Simulation summary

Ni₃RuSiGe (#187) | DFT (r2SCAN) | density of states within about 0.2 eV of the Fermi level: 0.613 states/eV per atom
TaRhAu (I4mm) | WC | density of states within about 0.2 eV of the Fermi level: 0.591 states/eV per atom | mean Fermi velocity: 3.553 10⁵ m/s
L12-ordered Pt₃Co | mTASK | density of states within about 0.2 eV of the Fermi level: 0.668 states/eV per atom | mean Fermi velocity: 4.773 10⁵ m/s | spin polarisation near the Fermi level: -8.50 % | largest spin moment on one atom: 2.396 μB; vs lab value: ordered moment 1.64 μB (Cu3Au type, for Co, atomically ordered)
PtCo₇ (#225), +3% biaxial (001) strain at constant perpendicular cell length | DFT (LDA) | density of states within about 0.2 eV of the Fermi level: 1.284 states/eV per atom | spin polarisation near the Fermi level: -73.25 % | largest spin moment on one atom: 1.754 μB
Cu₄Ag₃Rh (#10) | hybrid DFT (HSE06) | density of states within about 0.2 eV of the Fermi level: 0.344 states/eV per atom
SnTi₂S₄Te₂ (#8) | MN15-L | density of states within about 0.2 eV of the Fermi level: 0.223 states/eV per atom
Al2SiSe (R-3m) | DFT (r2SCAN) | density of states within about 0.2 eV of the Fermi level: 0.281 states/eV per atom | mean Fermi velocity: 9.196 10⁵ m/s
ordered Hf₁.₅Zr₀.₅C (#6), uniaxial [010] strain of +2% | DFT (r2SCAN) (remark: doubtful: the average over energy may be far from the value at the Fermi level itself, and can even change the other way) | density of states within about 0.2 eV of the Fermi level: 0.553 states/eV per atom
ZrRh (Pm-3m) | DFT (PBEsol) | density of states within about 0.2 eV of the Fermi level: 0.923 states/eV per atom | mean Fermi velocity: 5.600 10⁵ m/s
Al₃Ni₃Ru₂Si₂ (#38) | DFT (LDA) | density of states within about 0.2 eV of the Fermi level: 0.299 states/eV per atom
Al₃TiTa₄ (#69) | optPBE-vdW | density of states within about 0.2 eV of the Fermi level: 0.903 states/eV per atom
Ga₂CaPo₄ (#97) | DFT (PBEsol) | density of states within about 0.2 eV of the Fermi level: 0.059 states/eV per atom